First-principles data

Hf3TaMn4 [P4/mmm], (110) face, 4.4 Å thick film / PBEsol / work function Φ: 4.16 eV
BaPb3 [R-3m], (0001) face, 14.3 Å thick film / optB88-vdW / work function Φ: 3.33 eV
Ca3PbH2 [Cmcm], (110) face, 6.9 Å thick film / BEEF-vdW / work function Φ: 3.14 eV
Ti3TaSn2 [P-3m1], (10-10) face, 4.0 Å thick film / vdW-DF-C09 / work function Φ: 4.17 eV
PdNiCu4, (110) film, film thickness ~9 Å / vdW-DF / work function Φ: 4.63 eV
NbRuNiAl [F-43m], (110) face, 6.4 Å thick film / r2SCAN / work function Φ: 4.40 eV
Ta3MoSi2 [Fmm2], (110) face, 6.5 Å thick film / HSE06 / work function Φ: 4.13 eV
Ni2CuIn2 [P-3m1], (10-10) face, 7.1 Å thick film / r2SCAN / work function Φ: 4.42 eV
YScCu, (110) film, with a thickness of about 12 Å, orientation given in the ordered crystal's own axes / PBEsol / work function Φ: 3.11 eV
CsCuF3 [I4/mcm], (100) face, 9.7 Å thick film / HSE06 / work function Φ: 5.85 eV
CoNiCu2 [P3m1], (11-20) surface, 7.4 Å film / PBEsol / work function Φ: 4.51 eV
Ag4Cu3 [I4mm], (100) face, 7.1 Å thick film / r2SCAN / work function Φ: 4.24 eV
RuWO5 [Pmma], (100) face, 7.7 Å thick film / PBEsol / work function Φ: 4.63 eV
NbW8 [I4/mmm], (100) face, 4.8 Å thick film / HSE12 / work function Φ: 3.75 eV
MnFe4 [R-3m], (0001) face, 4.0 Å thick film / PBEsol / work function Φ: 4.12 eV
Sc2RuSn, (110) film, ≈9-Å-thick layer with the outermost Ru substituted by Ni, indices in the ordered crystal's lattice basis / PBEsol / work function Φ: 3.77 eV
HgSn3SbP [P21/m], (010) face, 6.0 Å thick film / PBEsol / work function Φ: 4.32 eV
Ti2InN MAX phase, (10-10) face, 10.6 Å thick film / LDA / work function Φ: 3.53 eV
CoAgAl2 [I-4m2], (100) face, 5.5 Å thick film / PBEsol / work function Φ: 4.53 eV
Zr2NiCu [P21/m], (010) face, 8.3 Å thick film / BLYP / work function Φ: 3.07 eV
TiRhGe, (11-20) film, about 9 Å thick (on the ordered crystal's own axes), with Co for the outermost Rh / PBEsol / work function Φ: 4.47 eV
AgC2S2O6F6 (silver(II) triflate) [P-1], sheet, 1-layer slab / HSE03 / work function Φ: 7.43 eV
TaSiP [P4/nmm], (100) surface, 5.1 Å film / r²SCAN+SOC / work function Φ: 4.85 eV
InPd4Sb3 [Imm2], (010) surface, 11.2 Å film / PBEsol / work function Φ: 4.76 eV
Fe2Al, (0001) film, thickness ≈ 10 Å, indexed as {111} in the underlying cubic cell, Cr substituted for the outermost Fe / r2SCAN / work function Φ: 3.57 eV
FeIr2Ni8 [C2/m], (100) face, 12.3 Å thick film / r2SCAN / work function Φ: 4.77 eV
Nb5S2 [I4/mmm], (110) surface, 9.5 Å film / r²SCAN+rVV10 / work function Φ: 4.14 eV
MnIr2Al4 [R-3m], (0001) face, 13.4 Å thick film / HSE06 / work function Φ: 3.92 eV
Ni2CuAl5 [R3m], (11-20) face, 6.9 Å thick film / HSE06 / work function Φ: 4.28 eV
Sc4CN [C2/m], (010) surface, 9.7 Å film / r2SCAN / work function Φ: 3.12 eV
hexagonal uranium sesquinitride, (0001) face, 11.3 Å thick film / rVV10 / work function Φ: 4.21 eV
Sr3PdSn3Bi2, (10-10) film, ≈14-Å-thick layer with the outermost Sr substituted by Ba, indices in the ordered crystal's lattice basis / PBEsol / work function Φ: 2.60 eV